Computed values

compound & space group & case & theory & result \\
\hline
cubic UNi₄In & F4̄3m & +1.5% [110] uniaxial strain & PBEsol & density 11.71 g/cm³; mean distance to the nearest neighbour 2.567 Å; shortest distance from U to its first shell of neighbours 2.838 Å; longest distance from U to its first shell of neighbours 3.007 Å; mean transverse strain -0.495 % \\
Co8Al & I4/mmm & no spin & PBEsol & density of states within about 0.4 eV of the Fermi level 2.097 states/eV per atom \\